{"compound": "yttrium scandium indium nitride (Y2ScInN4)", "space_group": "P4/mmm, No. 123", "system": "+3% (001) biaxial strain", "method": "HSE06 hybrid DFT", "cell volume per atom [Å^3/atom]": 13.9}